First-principles data

Within r2SCAN meta-GGA, AuCd2GaO4 (No. 121) is found to have a volume of 14.9 Å³ per atom.
Within DFT (PBEsol), WMn2Pt (No. 123) ([110] axis strained uniaxially by -0.8%) is found to have a theoretical band gap of 0.00 eV.
Ta3C2S (No. 194) was studied in MACE-MPA-0 (machine-learned potential), where its elastic constant C44 equals 104.4 GPa, its Poisson's ratio (Hill average) equals 0.331, its longitudinal speed of sound in a polycrystal equals 5.593 km/s, its transverse speed of sound in a polycrystal equals 2.814 km/s and its elastic Debye temperature equals 402.7 K.
Within HSE06 hybrid DFT, MgCo (No. 123) is found to have a density of states within about 0.2 eV of the Fermi level of 0.376 states/eV per atom, a spin polarisation near the Fermi level of -26.72 % and a largest spin moment on one atom of 1.887 μB.
Within PET-OMAD-S (machine-learned potential), H-LaBO3 (P21/m) is found to have a shear modulus (Hill average) of 33.57 GPa, a Young's modulus (Hill average) of 89.33 GPa, a Poisson's ratio (Hill average) of 0.331, a longitudinal speed of sound in a polycrystal of 5.172 km/s, a transverse speed of sound in a polycrystal of 2.601 km/s and an elastic Debye temperature of 367.1 K.
AsFCl2 (No. 8) (under 3 GPa pressure) was studied in DFT-LDA, where its volume equals 19.3 Å³ per atom.
AlSb (F-43m) (+0.8% biaxial strain in the (110) plane) was studied in DFT (PBEsol), where its lowest optical phonon at the zone centre (negative if imaginary) equals 306.6 cm⁻¹, its mean lattice thermal conductivity at 300 K equals 41.15 W/(m K) and its mean lattice thermal conductivity at 300 K with a single isotope of each element equals 42.17 W/(m K). When unstrained AlSb (F-43m) is measured, the thermal conductivity is 0.57 W/(cm K) (300 K, lattice part).
ordered MgSiP0.5Sb0.5As (No. 5) (ε_biax = +3% in the (001) plane) was studied in DFT (PBEsol) (remark: doubtful), where its mean electronic relative permittivity equals 11.25 and its long-wavelength refractive index (mean over directions) equals 3.354.
Zr2BiSb (No. 160) ([0001] axis strained uniaxially by -2.25%) was studied in r2SCAN meta-GGA, where its density of states within about 0.2 eV of the Fermi level equals 0.282 states/eV per atom, its mean Fermi velocity equals 2.933 10⁵ m/s, its energy relative to the unstrained cell equals 3.008 meV/atom and its uniaxial stress, positive in tension equals -1.656 GPa.
Within DFT-LDA, CuAgB2S2Se2 (C2) (-1.6% biaxial strain in the (010) plane) is found to have an energy relative to the unstrained cell of 3.493 meV/atom and a mean in-plane stress, positive in tension of -2.264 GPa.
SrPdO3 (No. 12) was studied in vdW-DF (remark: without LO-TO splitting), where its highest zone-center phonon frequency equals 567 cm⁻¹.
Mg2Hf2GeO8 (No. 5) was studied in HSE06 hybrid DFT, where its theoretical band gap equals 5.31 eV.
Sc2AlN3 (I4/mmm) (at 4.5 GPa) was studied in HSE06 hybrid DFT, where its lowest optical phonon at the zone centre (negative if imaginary) equals 116.9 cm⁻¹.
Within HSE06 hybrid DFT, ordered GaP0.25As0.25Sb0.5 (No. 25) ([010] axis strained uniaxially by -1.5%) is found to have a theoretical smallest direct gap of 0.658 eV, an energy relative to the unstrained cell of 1.990 meV/atom and a uniaxial stress, positive in tension of -1.704 GPa.
Within HSEsol, YCuTl5 (No. 123) (remark: without LO-TO splitting) is found to have a highest zone-center phonon frequency of 138 cm⁻¹.
Within HSE06 hybrid DFT, KAlSbH (No. 160) is found to have a theoretical smallest direct gap of 2.653 eV.